Computed values

bare Rh(111), surface Rh atom (bonded to 9 Rh, and to N of the adsorbate; 0.1 Å above the adsorbate-free surface's top heavy atom; one of 2 alike) beside the adsorbed product of the step NMe2* → MeN=CH2* + H* (earlier: NMe2 is adsorbed alone), coverage 1.01 per nm² / r2SCAN ΔSCF on r2SCAN+rVV10 geometries (remark: its lab check passed, but had no case like this; the product may have lower forms) / core-level Rh 3d5/2 binding energy (from the Fermi level, calibrated to one measured line) 307.21 eV / core-level Rh 3d5/2 binding-energy shift (relative to the substrate's own line) -0.01 eV / initial-state part of the Rh 3d5/2 shift (relative to the substrate's own line) -0.19 eV / final-state (screening) part of the Rh 3d5/2 shift (relative to the substrate's own line) 0.18 eV